Calculated properties

We ran PBEsol on HSE06 geometries on a Ca–vacancy defect pair (Ca_Zr–V_O) in baddeleyite (zirconium oxide) (charge -1, spin 1/2, on the O site with 3 Zr at a mean 2.09 Å, about C1 symmetry, nucleus: Zr with 7 O at 2.06 to 2.27 Å, 3.4 Å from the atom with the most spin) (remark: not checked against measurements) and found that its quadrupolar coupling constant of ⁹¹Zr is -26.1 MHz.